Computed values

Task: estimate the r2SCAN+rVV10 result for TlCaAl3Si5O16 (space group P-1).
Answer: energy of formation -3.1 eV per atom

Task: estimate the r2SCAN meta-GGA result for Al2 Be2 Ca1 N4 (space group P-3m1, trigonal).
Answer: energy of formation -1.3 eV per atom

Q: What does r2SCAN meta-GGA give for Mg3 O6 W1 (space group Pa-3, cubic)?
A: The energy of formation is -2.7 eV per atom.

Task: estimate the r2SCAN meta-GGA result for Hf3 Li4 Mg24 O40 Zn8 (space group P1, triclinic).
Answer: energy of formation -2.6 eV per atom

Task: estimate the r2SCAN+rVV10 result for Nb3Se8Cl4 (space group P-1).
Answer: energy of formation -1.0 eV per atom

Q: What does r2SCAN meta-GGA give for MnFe6Ga6 (space group Immm)?
A: The energy of formation is -0.1 eV per atom.

Task: estimate the r2SCAN+rVV10 result for Al3 Cs1 Sb2 Te2 (space group C2/c, monoclinic).
Answer: energy of formation -0.6 eV per atom

Task: estimate the r2SCAN meta-GGA result for N8 Sc7 Th1 (space group P4/mmm, tetragonal).
Answer: energy of formation -2.0 eV per atom

As measured, Sb4O6 (cubic, Fd-3m) has a formation enthalpy of -1440 kJ/mol (single crystal, 298 K).
Task: estimate the r2SCAN+rVV10 result for O3 Sb2 (space group P-3m1, trigonal).
Answer: energy of formation -1.4 eV per atom

Task: estimate the r2SCAN meta-GGA result for Pt9 Rh24 Ta7 (space group P-6m2, hexagonal).
Answer: energy of formation -0.5 eV per atom

Task: estimate the r2SCAN+rVV10 result for Cu1 Gd1 Hg10 S8 Se4 (space group P1, triclinic).
Answer: energy of formation -0.4 eV per atom

Task: estimate the r2SCAN meta-GGA result for Ca3 In1 Te4 Tl1 (space group P-3m1, trigonal).
Answer: energy of formation -1.4 eV per atom

Q: What does r2SCAN meta-GGA give for O12 Sb1 W2 Y3 (space group P2, monoclinic)?
A: The energy of formation is -2.9 eV per atom.

Task: estimate the r2SCAN meta-GGA result for Ag3 Cu1 Zn2 (space group C2/m, monoclinic).
Answer: energy of formation 0.0 eV per atom

Task: estimate the r2SCAN+rVV10 result for Lu2Sc2C3 (space group I213).
Answer: energy of formation -0.6 eV per atom

Task: estimate the r2SCAN meta-GGA result for Hf8Zr8Hg8C12O (space group P3m1) (no spin).
Answer: energy of formation -0.9 eV per atom

Q: What does optB88-vdW give for O3 Pd1 Te1 (space group P2_1/m, monoclinic)?
A: The energy of formation is -0.9 eV per atom.

Task: estimate the r2SCAN meta-GGA result for Mo4 S7 Se1 (space group P6_3mc, hexagonal).
Answer: energy of formation -1.0 eV per atom

Task: estimate the r2SCAN meta-GGA result for Ca1 Cu2 S4 Si1 (space group I-42m, tetragonal).
Answer: energy of formation -1.0 eV per atom

Q: What does r2SCAN meta-GGA give for TiGe2N4 (space group P21/m)?
A: The energy of formation is -0.6 eV per atom.

Experimentally, Na2MoO4 (Fd-3m) has a formation enthalpy of -364 kcal/mol (298 K).
Task: estimate the r2SCAN+rVV10 result for Na2MoO4 (space group Fd-3m).
Answer: energy of formation -2.3 eV per atom

Q: What does r2SCAN meta-GGA give for CoTa3Se6 (space group P6322)?
A: The energy of formation is -0.8 eV per atom.

Task: estimate the r2SCAN meta-GGA result for Ac1 Co2 Si2 (space group I4/mmm, tetragonal).
Answer: energy of formation -0.6 eV per atom

Task: estimate the r2SCAN meta-GGA result for Mn1 O6 Ti2 (space group Pnnm, orthorhombic).
Answer: energy of formation -2.9 eV per atom